Crystal & Symmetry & Functional & Formation energy from the elements [eV per atom] & experimental value \\
\hline
ZnAsP & Pna2$_{1}$ & r2SCANh & -0.27 & - \\
MgScAl$_{3}$SiN$_{6}$ & P2$_{1}$ & DFT-r2SCAN & -1.57 & - \\
K$_{2}$GeBr$_{2}$Cl$_{2}$ & Pbam & r2SCAN+rVV10 & -1.51 & - \\
ErAu4 & I4/m & DFT-r2SCAN & -0.65 & - \\
Li$_{2}$PdGe & F$\bar{4}$3m & DFT-PBEsol & -0.56 & - \\
1T'-TaTe$_{2}$ & C2/m & DFT-r2SCAN & -0.42 & - \\
Lu$_{2}$SiO$_{4}$(CN$_{2}$) & Pnma & DFT-r2SCAN & -2.51 & - \\
CeHf$_{2}$O$_{6}$ & Pca2$_{1}$ & DFT-r2SCAN & -3.72 & - \\
Ca$_{2}$Cd$_{3}$ & P4/mbm & DFT-PBE & -0.29 & - \\
CsTaTeO$_{6}$ & P312 & DFT-r2SCAN & -2.06 & - \\
δ-Ni$_{5}$Ga$_{3}$ & - & DFT-r2SCAN & -0.36 & - \\
SrGeCl$_{4}$ & Pmn2$_{1}$ & r2SCAN+rVV10 & -1.91 & - \\
MoO$_{3}$·2H$_{2}$O & Cm & DFT-r2SCAN & -1.45 & MoO3(H2O)2 (P21/c): formation enthalpy -1360 kJ/mol \\
LuCuSe$_{2}$ & P3m1 & DFT-r2SCAN & -1.35 & - \\
MgHgCd & I4mm & DFT-r2SCAN & -0.11 & - \\
ZnSbBr$_{4}$ & P$\bar{4}$2c & r2SCAN+rVV10 & -0.75 & - \\